First-principles data

PET-OMAD-S (machine-learned potential) predicts that the (001) surface of NbWB (space group Cmcm, orthorhombic) (6.3 Å slab) has a surface energy σ of 3.8 J/m2. DFT (r2SCAN) predicts that the (110) surface of Sc5Cu4Al (space group P4/mmm, tetragonal) (9.1 Å slab) has a surface energy σ of 1.4 J/m2. DFT-PBEsol predicts that the (101) surface of Ti4VFe5 (space group P4/mmm, tetragonal) (11.4 Å slab) has a surface energy σ of 3.2 J/m2. hybrid DFT (HSE06) predicts that the (100) surface of AgCuS (space group Pnma) (4.0 Å film) (remark: doubtful) has a surface energy σ of 0.5 J/m2. DFT-PBEsol predicts that the (010) surface of LiO3 (lithium ozonide) (space group Imm2, orthorhombic) (12.4 Å slab) has a surface energy σ of 0.5 J/m2. DFT-PBEsol predicts that the (010) surface of HfTiBi (space group Pnma) (7.6 Å film) has a surface energy σ of 1.7 J/m2. DFT (LDA) gives the (100) surface of Al2BAs3 (space group I-4m2, tetragonal) (5.6 Å slab) (remark: doubtful: it includes the strain energy of another functional's geometry) a surface energy σ of 1.0 J/m2. PET-MAD-S 1.6 (machine-learned potential) gives the (010) surface of Au2ZnAl2 (space group Pmmn, orthorhombic) (10.8 Å slab) a surface energy σ of 1.0 J/m2. PET-OMAD-S (machine-learned potential) predicts that the (110) surface of BaYAgSe3 (space group Cmcm) (4.0 Å film) has a surface energy σ of 0.7 J/m2. DFT-PBEsol gives the (10-10) surface of Hf6PtTe2 (space group P-62m, hexagonal) (6.6 Å slab) a surface energy σ of 1.4 J/m2. r2SCAN+SOC predicts that the (11-20) surface of Ti2CAs (space group R-3m, rhombohedral) (7.9 Å slab) (remark: doubtful: it includes the strain energy of another functional's geometry) has a surface energy σ of 1.9 J/m2. DFT-PBEsol gives the (110) surface of Ti2TaNi (space group P4/mmm, tetragonal) (8.4 Å slab) a surface energy σ of 2.2 J/m2. DFT (r2SCAN) predicts that the (010) surface of Ag4SiSe4 (space group Cm, monoclinic) (4.4 Å slab) has a surface energy σ of 0.4 J/m2. PET-OMat-S (machine-learned potential) gives the (10-11) surface of CaSn2Bi2 (space group R-3m) (3.9 Å film) a surface energy σ of 0.5 J/m2. DFT (r2SCAN) predicts that the (001) surface of MgNb2S4 (space group Pnnm, orthorhombic) (6.7 Å slab) has a surface energy σ of 1.5 J/m2. DFT (r2SCAN) gives the (11-20) surface of NbV2C2 (space group R-3m) (6.0 Å film) a surface energy σ of 3.3 J/m2.